- MAX-phase Hf<sub>2</sub>SnN: r2SCAN+SOC computed band gap 0.00 eV
- Co<sub>2</sub>NiSi<sub>3</sub>P<sub>6</sub> [C2]: HSE06 (remark: doubtful) computed band gap 0.29 eV
- SrCa<sub>2</sub>As<sub>2</sub> [P-3m1], cell parameters taken from SrCa<sub>2</sub>P<sub>2</sub>: mBEEF computed band gap 2.12 eV
- AgAlSnTe<sub>2</sub>S<sub>2</sub> [C2]: HSE06 computed band gap 1.85 eV
- In<sub>3</sub>Te<sub>4</sub> [R-3m], -1% (0001) biaxial strain: HISS computed band gap 0.00 eV
- Na<sub>2</sub>Mg<sub>2</sub>SbP [P4/nmm], superlattice with a 2 + 2 repeat: HSE06 computed band gap 1.67 eV
- Ba4Se2BrCl3 [Cm]: HISS computed band gap 4.52 eV
- Ga2AlAs3 [I-4m2], at 1 GPa: HSE03 computed band gap 1.69 eV
- C40 VSi2 [P6222], +0.75% shear strain between [11-20] and [1-100]: r2SCAN computed band gap 0.00 eV; vs expt.: unstrained VSi2 (P6222): band gap = 0 eV (a metal, no gap)
- Ag<sub>2</sub>SiSeTe<sub>2</sub> [Cmc2<sub>1</sub>]: GW (G0W0@r2SCAN) computed band gap 1.08 eV
- TiRu<sub>2</sub> [Fd-3m]: HSE06 computed band gap 0.00 eV
- AgHg<sub>2</sub>GaS<sub>4</sub> [I-42m], +2% (001) biaxial strain: HISS+SOC computed band gap 1.69 eV
- BaYPt<sub>2</sub> [P4/mmm], cell parameters taken from CaYPt<sub>2</sub>: r2SCAN computed band gap 0.00 eV
- Sn<sub>3</sub>S<sub>5</sub>Te [P3m1], cell parameters taken from Zr<sub>3</sub>S<sub>5</sub>Te: HSE06 computed band gap 0.00 eV
- RbBrF<sub>2</sub> [P6<sub>3</sub>/mmc], [0001], [1-100] shear strain component = +2.25%: DD-RSH-CAM computed band gap 8.04 eV
- NiNbP<sub>2</sub> [P6<sub>3</sub>/mmc]: HISS computed band gap 0.00 eV